{"compound": "MeOH adsorbed on hydroxylated α-Al2O3(0001), with 15.3 bridging OH per nm²", "system": "adsorbed without dissociation, 0.73/nm²", "method": "ωB97M-V//r²SCAN+rVV10", "remark": "not checked against measurements", "adsorption energy E_ads (negative = exothermic) [eV]": -0.68}